crystal  space group  system  functional  result
SrAgAl  P-62m  in the unit cell of SrAgIn  HSE06  DOS near E_F (about ±0.2 eV) 0.492 states/eV per atom
Cs4CdZnSn2  C2/m  -  SG4  electron effective mass m* 0.51 m_e